crystal & symmetry & case & theory & remark & result \\
\hline
otherwise H-covered Ge(001)-2×1 & - & reaction SiF4(g) → SiF3* + F* (dissociative adsorption) at the two atoms of one dimer (bare Ge and bare Ge), 2.56 nm² cell & r2SCAN+rVV10 & - & zero-point vibrational energy (ZPVE) correction to the barrier height, measured from the adsorbed state -0.02 eV; zero-point energy correction to the transition-state energy relative to the separated reactants -0.01 eV; ΔZPE_ads before reaction 0.01 eV; change in the product's energy relative to the separated reactants on including ZPE 0.00 eV \\
SiH4* → SiH3* + H* on Si-terminated CoSi2(111) with 4.0 Cp nm⁻² preadsorbed & - & periodic surface cell of 1.49 square nanometres & harmonic transition-state theory on rev-vdW-DF2 & this method missed its lab check on clean surfaces' barriers; the layer has a lower arrangement that the search missed; the barrier may be too high, as the path starts above the reactants' lowest state; the saddle has no imaginary mode on a rigid slab; the layer rearranges into a higher form than its reference, and a lower one may exist; DFT didn't follow the whole path & log10 k_fwd (s⁻¹) at 200 °C 5.6; log10 k_fwd (s⁻¹) at 300 °C 6.5; log10 k_fwd (s⁻¹) at 400 °C 7.2; log10 of the unblocked reaction probability per gas-surface encounter at 300 °C (no blocking by the layer) -5.2 \\
reactant complex of the gas-phase protolysis Ru(acac)2(CO)2 + H2O2 → Ru(acac)(OOH)(CO)2 + Hacac & - & singlet; Hacac: acetylacetone (enol), acac: acetylacetonate & PW6B95-D3(BJ)//ωB97X-D3(BJ) & not checked against measurements & H(298 K) − ΣH(free reactants, 298 K) -38.5 kJ mol⁻¹ \\
amorphous indium-gallium oxide (1:1 In:Ga) & - & O atom (bonded to 1 In and 2 Ga; 3.55 Å from the defect) at an O vacancy (charge +2; the missing O was bonded to 2 In and 1 Ga; nearest metals In at 2.1 Å, In at 2.7 Å, Ga at 3.0 Å, Ga at 3.0 Å and Ga at 3.2 Å) & r2SCAN & such values missed their lab check; a learned potential made the glass; includes a lasting rearrangement of the glass & ¹⁷O NMR quadrupolar coupling parameter C_Q 5.24 MHz; asymmetry parameter of the nuclear quadrupole interaction 0.45 \\
O vacancy complexed with added hydrogen near the interface of a Si4O5N2 film with its Si(001) substrate & - & at a depth of 0.6 Å in amorphous Si4O5N2 from interface 1 & HSE06 & one site in one model & total spin magnetic moment (q = -1) 0.00 Bohr magnetons; distance from the H atom to its nearest bonded neighbor, Si, in the -1 charge state 1.463 Å; IAO charge of the H atom, charge state -1 -0.17 e \\
reaction WOCl4 + CH3C(O)OH → WO(CH3C(O)O)Cl3 + HCl in the gas phase & - & - & CCSD(T)//ωB97X-D3(BJ) & the same calculation in ωB97M-V missed its lab check on activation energies; its basis overbinds saddles with such heavy atoms, so the barrier is probably too low & singlet TS enthalpy relative to isolated reactants (T = 298 K) -19.0 kJ mol⁻¹ \\
amorphous InGaZnO_x (In/Ga/Zn molar ratio 5/1/6) & - & In atom (bonded to 5 O; 3.89 Å from the defect) at interstitial H (charge -1; as a hydroxyl; nearest metals Zn at 2.6 Å, In at 2.7 Å, Ga at 2.8 Å, Zn at 2.8 Å and In at 2.8 Å) & r2SCAN & such values missed their lab check, which had only other elements; a learned potential made the glass; it may ionize in a larger cell; metals trap two of the electrons, and in HSE06 such forms are almost never as stable as charge +1 & ¹¹⁵In nuclear quadrupole coupling constant (C_Q) 177 MHz; asymmetry parameter of the nuclear quadrupole interaction 0.75 \\
wurtzite GaN & #186 & manganese on the gallium site neighboring zinc on the gallium site (Mn_Ga–Zn_Ga), charge 0, spin 3/2, about Cs symmetry, nucleus: Ga with 4 N at 1.94 to 1.95 Å, 3.22 Å from the atom with the most spin, mean of 2 alike & DD-PBE0 on HSE06 geometries & - & ⁶⁹Ga nuclear quadrupole coupling eQV_zz/h 4.53 MHz; integrated spin magnetization in the atom's Voronoi volume 0.013 electrons \\
wurtzite AlN & P63mc & Cr on Al's site, charge -1, 4 unpaired electrons, no free-carrier scattering, 1e20 defects/cm³, averaged over directions & r2SCAN + T-matrix and Boltzmann transport & this method missed its lab check on dopants that give free carriers; the defect's scattering is probably a little low; leaves out scattering by the defect's spin or reorientation & κ_L at 200 K 188 W/m·K; κ_L at 400 K 108 W/m·K; κ_L at 600 K 78.3 W/m·K \\
a parallel bilayer of GaSe-type AlSe on SnS2 midway between AbC AbbA and AbC BccB stacking & - & sites lettered from the bottom, anions in capitals, strained to a common lattice & HSE06-D3(BJ) on r2SCAN+rVV10 geometries & not checked against measurements; sensitive to the layer spacing, which this method didn't relax & energy relative to AbC AbbA stacking 22.21 meV per unit cell \\
Si0.5Ge0.5(100)-(2×1) surface, each dimer atom capped by one Cl & - & etch step Cl(g) → Cl (on its neighbour Si), with none of the surface's bonds parted (the first reaction of Cl• near the Si-Si back bond of (*Ge)(*GeCl)(*Si)SiCl), in-plane supercell area: 1.22 nm2 & r2SCAN+rVV10 & not checked against measurements; its electronic state is in doubt; one random arrangement of the alloy; without the halogen atom's spin-orbit coupling & reaction energy from the separated reactants to the product -1.50 eV \\
zinc-blende ZnTe & - & nitrogen on the tellurium site (N_Te), -1 charge state, T_d symmetry & r2SCAN & - & ⟨d(N–Zn)⟩ (defect N, 4 neighbors, 64-site cell, 1 k-point) 1.992 Å; total spin moment m_spin 0 Bohr magnetons \\
Cd-doped wurtzite ZnO with Cd on 8.33% of cation sites & - & (0001) film with ε_xx = ε_yy = 0% in the film plane, one Zn44Cd4O48 SQS supercell, all dipoles reversed together via the layered hexagonal structure & LDA & the same calculation in r2SCAN+rVV10 missed its lab check; real films switch at far lower fields & intrinsic coercive field from the maximum slope of the switching path, forward 30.3 MV/cm; intrinsic E_c from the steepest slope of the path (backward) 30.1 MV/cm \\
m-ZrO2 & - & strontium on the zirconium site neighboring an oxygen monovacancy (Sr_Zr–V_O), charge +1, spin 1/2, on the O site with 3 Zr at a mean 2.09 Å, about C1 symmetry, nucleus: Sr with 7 O at 2.29 to 3.01 Å, part of the defect, 4.24 Å from the atom with the most spin & HSE06 & this charge is never the stable one; the isotropic part lacks core polarization & isotropic hyperfine interaction constant A_iso for ⁸⁷Sr -3.31 MHz; ⁸⁷Sr anisotropic hyperfine coupling b (A∥ = a + 2b) -1.58 MHz \\
bare Ir(111) & - & reaction Mo(CO)6 → Mo(CO)5* + CO* (dissociative adsorption), 1.02 nm² cell & RPBE//r2SCAN+rVV10 & not checked against measurements; other bonds change too & reaction energy relative to the separated reactants -1.49 eV \\
gas-phase formation of WBr3Cl2 and HBr from WBr4Cl and HCl by protonolysis & - & - & CCSD(T)//ωB97X-D3(BJ) & the same calculation in ωB97M-V missed its lab check on transition metals' reaction enthalpies; strong spin-orbit coupling is left out & heat of reaction ΔH at 298 K 5.9 kJ mol⁻¹ \\